Computed values

Compound & Space group & System & Theory & Result \\
\hline
Na3BN2 & P21/c & - & r2SCAN & magnetic moment 0.00 μ_B/atom \\
Sb$_{3}$PTe$_{6}$ & P2$_{1}$/m & - & HSE06+D3 & mass density 6.33 g/cm^3; energy relative to competing phases 108 meV atom⁻¹ \\
Zr$_{6}$ON$_{2}$ & Pnnm & (001) slab & r2SCAN & electron work function 3.04 eV \\
KAu$_{2}$Zn$_{2}$ & I4/mmm & (101) slab & r²SCAN+rVV10 & electron work function 2.53 eV \\